Mg2YBiO6 (R3, no. 146); LDA; volume 11.8 Å³/atom
Ti2Mo3 (R-3m); HSE06; volume 15.6 Å³/atom